Within PET-OMat-S (machine-learned potential), Li₃PS₄ (lithium orthothiophosphate) (Pmn2₁) is found to have a V/N of 20.0 Å³/atom.